PBEsol gives In₄N₃Sb [Pm] (remark: without LO-TO splitting) a highest Γ-point phonon frequency of 514 1/cm.
PBEsol gives VNbC [R3m] (remark: doubtful: the cell is unstable against strain in DFT) a C11 of 344.8 GPa, a C12 of 117.9 GPa, a C13 of 166.8 GPa, a C33 of 301.1 GPa and a C44 of -50.38 GPa.
HSE06 gives Sn₂SiGeSe₆ [P2₁] a theoretical VBM–CBM gap of 1.57 eV.
r2SCAN predicts that MgCdSi₂As₄ [I-4] has a volume of 23.6 Å^3/atom.
PBEsol gives AgInSeTe [R3m] a volume of 30.0 Å^3/atom.
r²SCAN+rVV10 predicts that CaZnO₂ [P4/mmm] has a DOS within ~0.2 eV of EF of 0.045 states/eV per atom.
HSE06 predicts that K₂PdS₂ [Cmc2₁] (remark: doubtful: it includes the strain energy of another functional's geometry) has a formation energy of -1.04 eV atom⁻¹.
r2SCAN gives In2Al3As3P2 [R3m] (+0.5% biaxial strain in the (0001) plane) a (0001) out-of-plane strain of -0.260 %.
MN12-L gives PtSSe [R-3m] (under +1.8% shear between [1-100] and [0001]) a theoretical VBM–CBM gap of 0.52 eV.
HSE03+SOC gives Au₂AgGa [I4/mmm] (lattice fixed to that of Pt₂AgGa) a theoretical VBM–CBM gap of 0.00 eV.
PBEsol gives Sn3Si7 [I-4m2] (-1.5% biaxial strain in the (001) plane, other dimensions held) (remark: without LO-TO splitting) a highest Γ-point phonon frequency of 479 1/cm.
PBEsol gives tantalum arsenide (TaAs) [I4₁md] a bulk modulus B0 of 191 GPa.